Simulation summary

Calculations on Mn3FeV2Al2 (Fmmm) with PBEsol (remark: doubtful) yield a mass per unit volume of 6.695 g/cm3, an average nearest-neighbour interatomic distance of 2.467 Å, a lattice parameter a of 5.827 Å, a b-axis length of 7.966 Å, a c-axis length of 8.047 Å and an average of the 12 shortest interatomic distances from the V site of 2.594 Å.
With PBEsol, we obtain for LiH3N3C3Se3Cl (R3m) a mass per unit volume of 2.386 g/cm3, an average nearest-neighbour interatomic distance of 1.431 Å, a lattice parameter a of 8.926 Å, a c-axis length of 10.90 Å and an average distance from the Se site to the atoms in its nearest-neighbour shell of 1.800 Å.
Calculations on NbZr3Se5Te3 (P3m1) with r2SCAN+D3(BJ) yield a mass per unit volume of 5.910 g/cm3, an average nearest-neighbour interatomic distance of 2.729 Å, a lattice parameter a of 3.719 Å, a c-axis length of 26.84 Å and an average of the 6 shortest interatomic distances from the Zr site of 2.766 Å.
With r2SCAN, we obtain for BaCa2Pb (Cmcm) a mass per unit volume of 4.336 g/cm3, an average nearest-neighbour interatomic distance of 3.390 Å, a lattice parameter a of 5.230 Å, a b-axis length of 13.65 Å, a c-axis length of 9.116 Å and an average of the 6 shortest interatomic distances from the Pb site of 3.289 Å.
With PBEsol, we obtain for ScIn4 (P21/m) a mass per unit volume of 7.350 g/cm3, an average nearest-neighbour interatomic distance of 3.091 Å, a lattice parameter a of 4.359 Å, a b-axis length of 4.404 Å, a c-axis length of 12.02 Å and an interaxial angle β in the conventional cell of 99.25 °.
With r2SCAN, we obtain for NaLiZrF6 (P312) a mass per unit volume of 3.550 g/cm3, an average nearest-neighbour interatomic distance of 2.049 Å, a lattice parameter a of 5.176 Å, a c-axis length of 4.742 Å and an average of the 6 shortest interatomic distances from the Zr site of 2.026 Å.
Calculations on GdLaO3 (P63/mmc) with PBEsol yield a mass per unit volume of 6.714 g/cm3, an average nearest-neighbour interatomic distance of 2.321 Å, a lattice parameter a of 3.859 Å, a c-axis length of 13.20 Å and an average of the 5 shortest interatomic distances from the La site of 2.284 Å.
With r2SCAN, we obtain for MgZr8 (P6/mmm) a mass per unit volume of 6.123 g/cm3, an average nearest-neighbour interatomic distance of 2.960 Å, a lattice parameter a of 8.682 Å, a c-axis length of 3.133 Å and an average of the 14 shortest interatomic distances from the Mg site of 3.276 Å.
With PBEsol, we obtain for Mn5MoSi2 (P-4m2) a mass per unit volume of 7.799 g/cm3, an average nearest-neighbour interatomic distance of 2.250 Å, a lattice parameter a of 4.456 Å, a c-axis length of 4.577 Å and an average of the 14 shortest interatomic distances from the Mn site of 2.611 Å.
Calculations on Sc2In2Se3Te3 (Pm) (at 4 GPa) with r2SCAN yield a mass per unit volume of 6.338 g/cm3, an average nearest-neighbour interatomic distance of 2.772 Å and an average of the 6 shortest interatomic distances from the In site of 3.121 Å.
With r2SCAN, we obtain for Cu3AlGa2Te6 (Cm) (Cm configuration, 53% heteroatomic pairs) a mass per unit volume of 5.665 g/cm3 and an average nearest-neighbour interatomic distance of 2.580 Å.
Calculations on tantalum carbide (P-62m) with r2SCAN yield a mass per unit volume of 13.17 g/cm3, an average nearest-neighbour interatomic distance of 2.164 Å, a lattice parameter a of 5.300 Å, a c-axis length of 3.001 Å and an average of the 5 shortest interatomic distances from the C site of 2.190 Å. As measured, TaC (NaCl type, Fm-3m) has a density of 14.5 g/cm³ (X-ray density).
Calculations on Hf2Co6B (Fm-3m) (+0.75% (001) biaxial strain) with PBEsol yield a mass per unit volume of 11.61 g/cm3, an average nearest-neighbour interatomic distance of 2.095 Å, a distance from boron to the closest atom in its first coordination shell of 1.935 Å, a longest center-to-vertex distance in the B coordination polyhedron of 1.949 Å and a strain perpendicular to the (001) plane of -0.705 %.
Calculations on MnSe (P63/mmc) with PBEsol (remark: not the ground state) yield a mass per unit volume of 6.428 g/cm3, an average nearest-neighbour interatomic distance of 2.590 Å, a lattice parameter a of 3.758 Å, a c-axis length of 5.657 Å and an average of the 6 shortest interatomic distances from the Se site of 2.590 Å. In the lab, MnSe (Fm-3m) shows a density of 5.55 g/cm³ (288 K).
With r2SCAN, we obtain for W4CuAgGa2 (Pm) a mass per unit volume of 14.03 g/cm3, an average nearest-neighbour interatomic distance of 2.658 Å, a lattice parameter a of 4.381 Å, a b-axis length of 3.176 Å, a c-axis length of 8.905 Å and an interaxial angle β in the conventional cell of 91.63 °.
Calculations on Si5NbAl2C4 (P3m1) with PBEsol yield a mass per unit volume of 4.129 g/cm3, an average nearest-neighbour interatomic distance of 2.126 Å, a lattice parameter a of 2.927 Å, a c-axis length of 18.18 Å and an average distance from the Si site to the atoms in its nearest-neighbour shell of 2.045 Å.